DFT (r2SCAN) predicts that a neutral C vacancy (site 1 of 4) in Ti4Mo4C5 [Cm] (26-atom cell, from the pure elements) (remark: doubtful: it includes the strain energy of another functional's geometry) has a formation energy of 2.22 eV.

hybrid DFT (HSE06) gives a (11-20) slab of InGaAlAs<sub>3</sub> [No. 156] (4.2 Å thick film) an ionization energy of 5.76 eV.